Computed values

Within r2SCAN+U, Zn2MnTeO6 (C2/c) is found to have a mean electron effective mass of 0.31 m_e.
Within r2SCAN meta-GGA, Na3HF2 (#71) is found to have a mean electron effective mass of 0.73 m_e.
Within r2SCAN+U+rVV10, Tl2PbVCl6 (P-1) is found to have a mean electron effective mass of 1.10 m_e.
K3WOS3Cl (#29) was studied in r2SCAN+rVV10, where its mean electron effective mass equals 1.90 m_e.
ordered W0.5Mo0.5O3 (#160) was studied in r2SCAN meta-GGA, where its mean electron effective mass equals 1.30 m_e.
SnP2O6 (tin(II) metaphosphate) (#9) was studied in r2SCAN meta-GGA, where its mean electron effective mass equals 1.50 m_e.
Within r2SCAN+rVV10, RbLaCdTe3 (#63) is found to have a mean electron effective mass of 0.61 m_e.
Na5BiSe4 (Immm) was studied in r2SCAN+rVV10, where its mean electron effective mass equals 0.33 m_e.
Within r2SCAN meta-GGA, Pm2TbYN4 (#10) is found to have a mean electron effective mass of 0.17 m_e.
C10H14N8O2 (#2) was studied in r2SCAN+rVV10, where its mean electron effective mass equals 1.60 m_e.
TlErCdCl6 (#163) was studied in r2SCAN+rVV10, where its mean electron effective mass equals 0.75 m_e.
Within r2SCAN+rVV10, Ce4RuAt5 (#12) is found to have a mean electron effective mass of 3.30 m_e.
Within r2SCAN meta-GGA, AcAgMo2O8 (#164) is found to have a mean electron effective mass of 4.70 m_e.
Within r2SCAN+rVV10, C5H8N2O (P-1) is found to have a mean electron effective mass of 3.50 m_e.
Within r2SCAN meta-GGA, K3AmF8 (#139) is found to have a mean electron effective mass of 26.00 m_e.
In2SnSe4 (#111) was studied in r2SCAN+rVV10, where its mean electron effective mass equals 0.40 m_e.
CsNa2Cd2F7 (#139) was studied in r2SCAN meta-GGA, where its mean electron effective mass equals 0.50 m_e.
CrMoSiO6 (P42nm) was studied in r2SCAN+U, where its mean electron effective mass equals 2.50 m_e.
Within r2SCAN meta-GGA, Na3MnNp2N6 (#12) is found to have a mean electron effective mass of 2.20 m_e.
Within r2SCAN+rVV10, InAl2Sb3 (#9) is found to have a mean electron effective mass of 0.22 m_e.
C24H24MnN6O10 (#2) was studied in r2SCAN+rVV10, where its mean electron effective mass equals 3.10 m_e.
CaBr2·4H2O (#2) was studied in r2SCAN+rVV10, where its mean electron effective mass equals 0.39 m_e.
BaP4Te2 (#62) was studied in r2SCAN+rVV10, where its mean electron effective mass equals 0.59 m_e.
alpha-bismuth tetratitanate was studied in r2SCAN meta-GGA, where its mean electron effective mass equals 1.60 m_e.
Within r2SCAN meta-GGA, Ca2(Se2O5)(SeO3) (P-1) is found to have a mean electron effective mass of 2.30 m_e.
Within r2SCAN+rVV10, Cs3KOBr2 (Immm) is found to have a mean electron effective mass of 0.41 m_e.
Within r2SCAN meta-GGA, Ac2PH2Cl (#164) is found to have a mean electron effective mass of 0.43 m_e.
RbRa2AtO6 (#148) was studied in r2SCAN meta-GGA, where its mean electron effective mass equals 0.68 m_e.
Ca2ScTaN4 (#10) was studied in r2SCAN meta-GGA, where its mean electron effective mass equals 0.30 m_e.
α-AgI3O8 was studied in r2SCAN meta-GGA, where its mean electron effective mass equals 1.30 m_e.
Within r2SCAN+rVV10, ordered ScBr1.5Cl0.5 (#12) is found to have a mean electron effective mass of 2.40 m_e.
C12H8F6O3 (P-1) was studied in r2SCAN+rVV10, where its mean electron effective mass equals 5.20 m_e.